Calculated properties

rhombohedral BiAlO3 (No. 148) by hybrid DFT (HSE06) => calculated electronic band gap 4.02 eV
rhombohedral AlGa5N6 (No. 146), +1.6% uniaxial strain along [0001], other dimensions held by HSE06@PBE => calculated electronic band gap 3.14 eV